First-principles data

Formula & Symmetry & System & Theory & Remark & Result \\
\hline
MoWTe4 & P-6m2 & 1 + 1 superlattice & r2SCAN+rVV10+SOC & - & hole eff. mass (directional harmonic avg.) 0.394 m_0 \\
In8P7As & P3m1 & - & rMS-RPBEl & - & hole eff. mass (directional harmonic avg.) 0.199 m_0 \\
tetragonal BaMgNF & P4/nmm, tetragonal & - & rev-vdW-DF2 & doubtful & hole eff. mass (directional harmonic avg.) 1.644 m_0 \\
Mg4ZnSe5 & I-4m2 & - & r²SCAN & - & hole eff. mass (directional harmonic avg.) 0.593 m_0 \\
monoclinic Sr$_{2}$Ge$_{4}$Te$_{5}$S & C2/m, monoclinic & - & r2SCAN+rVV10 & - & hole eff. mass (directional harmonic avg.) 0.147 m_0 \\
orthorhombic LaGaTe$_{2}$ & Pmc2$_{1}$, orthorhombic & - & LMBJ & - & hole eff. mass (directional harmonic avg.) 0.409 m_0 \\
tetragonal Ag$_{2}$CuVTe$_{4}$ & P$\bar{4}$2m, tetragonal & - & LDA & - & hole eff. mass (directional harmonic avg.) 0.444 m_0 \\
triclinic Cs$_{2}$Sn$_{2}$Te$_{5}$S & P1, triclinic & - & r²SCAN & - & hole eff. mass (directional harmonic avg.) 1.184 m_0; shear modulus (VRH average) 5.75 GPa; isotropic Young's modulus in the Voigt–Reuss–Hill (VRH) scheme 14.87 GPa; max. Γ phonon freq. (computed cell) 313.0 cm-1; formation energy referenced to the P$\bar{1}$ phases of CsSnS$_{3}$ and CsSnTe$_{3}$ 21.48 meV per atom; polycrystalline Poisson's ratio ν (Hill average) 0.292 \\
tetragonal LiAgGa$_{2}$Te$_{4}$ & I$\bar{4}$2m, tetragonal & - & BEEF-vdW & doubtful: the gap is so narrow that the bands may be inverted & hole eff. mass (directional harmonic avg.) 0.181 m_0 \\
monoclinic LaInSeS & Pm, monoclinic & - & r2SCAN+D3(BJ) & - & hole eff. mass (directional harmonic avg.) 0.431 m_0 \\
monoclinic MgAuO$_{2}$ & C2/m, monoclinic & - & r²SCAN & - & hole eff. mass (directional harmonic avg.) 0.553 m_0 \\
rhombohedral KTlPb$_{2}$Br$_{6}$ & R3, rhombohedral & - & r2SCAN+rVV10 & - & hole eff. mass (directional harmonic avg.) 0.448 m_0 \\